Calculated properties

When Lu substituting for Ba in 2H-BaNiO3 [P63/mmc] (1 in 6) is calculated with HSE, the ΔE_sub is -1.28 eV.
We ran GGA-PBEsol on Mn_{Ni} (next to 12 Ni) in Ni3Fe [P4/mmm] (1 out of 24) and found that its ΔE_sub is -0.18 eV.
We ran HSE on Ni_{Al} (site 1 of 3) in MnAl6 [Cmcm] (1 out of 24) and found that its ΔE_sub is -0.33 eV.
We ran r²SCAN+SOC on As_{N} in Sr2RhPtN [P4/mmm] (1 out of 6) and found that its ΔE_sub is 2.12 eV.
We ran SevenNet-l3i5 (machine-learned potential) on S substituting for Te (site 3 of 3) in Pb5CdSe3Te3 [P3m1] (1 in 12) and found that its ΔE_sub is -0.10 eV.
When Hf_{Sc} in Sc2MnPd9 [P4/mmm] (1 out of 4) is calculated with r²SCAN, the ΔE_sub is -0.19 eV.
We ran GGA-PBEsol on Ca_{La} (20-fold site) in LaCo4B [P6/mmm] (1 out of 6) and found that its ΔE_sub is 0.85 eV.
We ran GGA-PBEsol on Mn_{Mg} in MgSc3S [Pm-3m] (1 out of 8) and found that its ΔE_sub is 1.56 eV.
We ran r²SCAN on vanadium replacing Al (4-fold site) in rhombohedral Al4C3 (1 out of 36) and found that its ΔE_sub is 1.34 eV.
When P_{S} (site 4 of 6) in CdS [Cm] (1 out of 24) is calculated with r²SCAN+D4, the ΔE_sub is 2.70 eV.
We ran optB88-vdW on Mo_{Nb} (site 1 of 3) in Nb3V2C2N3 [P3m1] (1 out of 12) (remark: doubtful: it includes the strain energy of another functional's geometry) and found that its ΔE_sub is 0.20 eV.
When Pb_{In} in Sc6In2O [Fm-3m] (1 out of 8) is calculated with HSE, the ΔE_sub is 0.23 eV.
We ran r²SCAN on Cd substituting for Sn (site 1 of 2) in Ni8AgCu4Sn3 [Pmmm] (1 in 6) and found that its ΔE_sub is 0.80 eV.
We ran WC on Zr_{Y} in YAuO [P4/nmm] (1 out of 8) (remark: doubtful: it includes the strain energy of another functional's geometry) and found that its ΔE_sub is 0.58 eV.
We ran r²SCAN on Pd_{Rh} in ScRhTe [F-43m] (1 out of 8) and found that its ΔE_sub is 1.11 eV.
When Nb_{V} in VIr2Co [P4/mmm] (1 out of 8) is calculated with MACE-MPA-0 (machine-learned potential), the ΔE_sub is 0.03 eV.
When W_{Mo} in TaMoSi2C4 [P3m1] (1 out of 4) is calculated with r²SCAN, the ΔE_sub is 0.00 eV.
When Sb substituting for Sn (4-fold site) in Sn2GeSi3N8 [R3m] (1 in 4) is calculated with r²SCAN+rVV10 (remark: doubtful: it includes the strain energy of another functional's geometry), the ΔE_sub is 2.32 eV.
We ran GGA-PBEsol on Bi_{Zr} in BaZrO3 [I4/mcm] (1 out of 8) (remark: doubtful) and found that its ΔE_sub is 8.07 eV.
We ran r²SCAN+rVV10 on Mn substituting for Cu in MgCu4Bi [F-43m] (1 in 16) (remark: doubtful) and found that its ΔE_sub is 0.14 eV.
We ran PET-MAD-S 1.6 (machine-learned potential) on Cd_{Ag} in La2RuAgC [P4/mmm] (1 out of 6) and found that its ΔE_sub is -0.23 eV.
When Na substituting for Si in Cr3Si [Pm-3n] (1 in 8) is calculated with SCAN (remark: doubtful: it includes the strain energy of another functional's geometry), the ΔE_sub is 6.62 eV.
When F_{O} (next to 2 Al and 1 As) in AlAsO4 [Cmmm] (1 out of 32) is calculated with GGA-PBEsol, the ΔE_sub is 0.27 eV.
When Si_{As} (next to 4 In) in In3AlP2As2 [P3m1] (1 out of 8) is calculated with GGA-PBEsol, the ΔE_sub is 1.26 eV.
We ran HSE on K_{Ba} in BaTeSe2 [P4mm] (1 out of 8) and found that its ΔE_sub is 2.34 eV.
When Pt_{Fe} in L12 FePd3 (1 out of 8) is calculated with GGA-PBEsol (remark: doubtful), the ΔE_sub is 0.10 eV.
When Pb_{Zr} (site 1 of 4) in HfZr4MoN6 [P3m1] (1 out of 16) is calculated with PET-OMat-S (machine-learned potential), the ΔE_sub is 5.60 eV.
We ran HSE06+D3(BJ) on As_{Te} in MgTe [R-3m] (1 out of 14) (remark: doubtful: it includes the strain energy of another functional's geometry) and found that its ΔE_sub is 1.99 eV.
We ran HSE on Pt_{Au} in NbAu2 [Cmcm] (1 out of 24) (remark: doubtful) and found that its ΔE_sub is -1.23 eV.
When Y substituting for La (site 4 of 4) in Ba3La4O9 [R3] (1 in 8) is calculated with HSE, the ΔE_sub is -0.91 eV.
We ran GGA-PBEsol on Ta_{Hf} (14-fold site) in Hf6CoP2 [P31m] (1 out of 18) and found that its ΔE_sub is 0.15 eV.
We ran r²SCAN on As_{Ge} in TaGe [P213] (1 out of 16) and found that its ΔE_sub is -0.46 eV.